Simulation summary

With rigid-ion Morse (force field), we obtain for orthorhombic O$_4$TiZr in Cmmm, #65 (-0.75% strain applied along the [001] axis) a cell volume per atom of 11.6 Å³ per atom. Calculations on tetragonal Mo$_4$Ni$_5$W$_6$ in P4$_2$/mnm, #136 with DFT (PBE) yield a unit cell dimension a of 9.282 Å and a c lattice constant of 4.944 Å. With r2SCAN meta-GGA, we obtain for Ba3ZrSn2O9 in P-3m1 a cell volume per atom of 14.3 Å³ per atom. Calculations on orthorhombic HfSi$_4$Ti$_3$ in Pmmm, #47 with DFT (PBEsol) yield a distance from Si to its farthest first-shell neighbor of 2.903 Å. Calculations on tetragonal Al$_2$BiLuO$_6$ in P4/mmm, #123 with SevenNet-0 (machine-learned potential) yield a cell volume per atom of 10.4 Å³ per atom. Calculations on CsNaPb2Cl6 in P4/mmm with DFT (PBEsol) yield a calculated direct band gap of 1.868 eV. With MS2, we obtain for rock-salt TiC in Fm-3m (at 8 GPa) a density of electronic states g(E) within roughly 0.2 eV on either side of the Fermi level of 0.130 states/eV per atom. Calculations on monoclinic HfO$_4$Zr in P2$_1$/m, #11 (-1.5% (010) biaxial strain) with DFT (PBEsol) yield a calculated band gap of 4.10 eV. With TPSS, we obtain for cubic MgO$_6$Sn$_2$Te in Fm$\bar{3}$m, #225 a cell volume per atom of 12.6 Å³ per atom. With SevenNet-l3i5 (machine-learned potential), we obtain for cubic AuFe$_2$Ga in Fm$\bar{3}$m, #225 an elastic modulus C$_{11}$ of 125.9 GPa, an elastic modulus C$_{12}$ of 165.3 GPa and an elastic modulus C$_{44}$ of 22.79 GPa. With r²SCAN+rVV10, we obtain for tetragonal CrN$_2$Ti in P4/mmm, #123 (-1.2% (110) biaxial strain) a density of electronic states g(E) within roughly 0.2 eV on either side of the Fermi level of 0.276 states/eV per atom, a mean Fermi velocity ⟨v$_F$⟩ of 6.413 10⁵ m/s, a degree of spin polarisation around E$_F$ of -24.58 % and a highest spin magnetic moment among all atomic sites of 2.524 μ_B. With DFT (PBEsol), we obtain for orthorhombic F$_6$Li$_2$Mn in Cmmm, #65 a ΔE$_f$ of -2.59 eV per atom.